Simulation summary

Mo(NtBu)2(NMe2)2 adsorbed on bare Mo(110) (coverage 0.65 × 10¹⁴ cm⁻², molecular state) was studied in r2SCAN+rVV10 (remark: at best metastable, as a reacted form is lower in r2SCAN+rVV10), where its minimum Mo_ads–Mo_surf bond length equals 2.65 Å, its shortest bond length between an N atom of the adsorbate and an Mo atom of the surface equals 1.97 Å, its largest change in Mo-N bond length on adsorption equals 0.314 Å, its largest change in C-N bond length on adsorption equals 0.042 Å and its largest change in C-H bond length on adsorption equals 0.012 Å.

Mo((CH3)3CN)2(N(CH3)2)N adsorbed on Mo/N-terminated β-Mo2N(001) was studied in rev-vdW-DF2 (remark: the program warned about an electronic state), where its minimum Mo-Mo bond length between adsorbate and surface equals 2.73 Å, its closest N(ads)–Mo(surf) contact equals 1.81 Å, its adsorbate C–C bond length equals 1.54 Å, its largest Mo-N bond length inside the adsorbate equals 2.27 Å and its intramolecular C–N bond length of the adsorbed species equals 1.46 Å.